Calculated properties

[r²SCAN+rVV10] otherwise H-covered 4H-SiC(0001) with bilayer steps, reaction SiH2Cl2(g) → SiHCl2* + H* (dissociative adsorption; SiHCl2 goes to the C atom and H to the Si atom) at an atom of a step's edge and the lower terrace's nearest (bare C and bare Si), 2.62 nm² cell: length of the newly formed Si-C bond in the product = 1.90 angstrom, length of the newly formed H-Si bond in the product = 1.48 angstrom